Computed values

compound	system	method	remark	result
Ni(CO)4/Al(CH3)2Cl/H2 thermal ALD of NiAl (dosed in that order) on Al-terminated NiAl(100)	doses: 10 Pa for 2 s then 100 Pa for 10 s then 100 Pa for 10 s, with 5 s purges	a mean-field microkinetic model on r2SCAN+rVV10//rev-vdW-DF2 (worse than guessing on published processes)	this model missed its lab check; growth from the precursor alone may be false; the model has no sink for the precursor's carbon, so any that stays limits growth; saturation is unsure, as dense layers rebuild the surface; no growth of NiAl, with solid C favoured; that may be false, as this functional puts deposition too far uphill	net Al deposition per ALD cycle at 100 °C 0.0055 atoms/nm²; net Ni deposition per ALD cycle at 100 °C 0.0088 atoms/nm²
aqueous ZrF3-OZr(OH)3 + H2O2 reaction (Zr–O cleaved, etchant O–O bond preserved, ZrO2 cluster model)	3 further explicit waters, etchant at 1 mol/L, a path on which the metal first binds the new group	r2SCAN-D4/SMD//B3LYP-D4	this method missed its lab check; includes the metal's uptake of water; the metal may hold too few waters; forms with a further bridge, which can be much lower, were left out	ΔGRC relative to isolated reactants (T = 25 °C) -87.9 kJ mol⁻¹; G_rel of the 1st TS (forming Zr–O bond, 25 °C, zero at separated reactants) -64.9 kJ mol⁻¹; Gibbs free energy at 25 °C of intermediate Int1 (after the metal binds a new ligand other than water, before bond cleavage) referenced to the infinitely separated reactants -95.9 kJ mol⁻¹; G(TS2) − G(separated reactants) for H transfer at 25 °C -99.2 kJ mol⁻¹; second-intermediate free energy referenced to the free reactants (bond not yet broken, entering group other than water bonded to the metal, 25 °C) -123.7 kJ mol⁻¹